First-principles data

Task: estimate the WC result for ordered VSn0.5Ge0.5 [#47].
Answer: density of states N(E) averaged over approximately EF ± 0.2 eV 0.830 states/eV per atom and average Fermi velocity 3.598 10⁵ m/s

Task: estimate the PBEsol result for Ga2AlN3 [#36] ((001) plane strained biaxially by -2.4%).
Answer: harmonic mean of the directional hole effective masses 0.601 mₑ, energy relative to the unstrained structure 18.63 meV/atom and mean biaxial stress (tension positive) -11.51 GPa

Q: What does PBE give for ordered Ge0.5Si0.5O2 [#5] ((010) plane strained biaxially by +2%)?
A: The energy relative to the unstrained structure is 3.267 meV/atom and the mean biaxial stress (tension positive) is 1.814 GPa.

Task: estimate the PBE result for Pt3Fe2Ni5 [#123] (in the Mn3Fe2Ni5 lattice).
Answer: mean NN distance 2.476 Å and average distance from the Pt site to its 14 nearest neighbors 2.713 Å

Q: What does PBEsol give for Cr2In [#139]?
A: The bulk modulus is 177 GPa.

Task: estimate the r²SCAN result for Ba2TiTaO6 [#123] ((100) plane strained biaxially by +2%).
Answer: density of states N(E) averaged over approximately EF ± 0.2 eV 0.264 states/eV per atom

Q: What does SevenNet-0 (machine-learned potential) give for HgZn7S6Te2 [P3m1]?
A: The lowest q = 0 optical phonon frequency ν_opt (minus sign if imaginary) is 20.33 cm^-1.

Task: estimate the PBE result for Ag6ZnSi [#25] ((001) plane strained biaxially by +2.25%).
Answer: density of states N(E) averaged over approximately EF ± 0.2 eV 0.258 states/eV per atom, energy relative to the unstrained structure 7.127 meV/atom and mean biaxial stress (tension positive) 2.815 GPa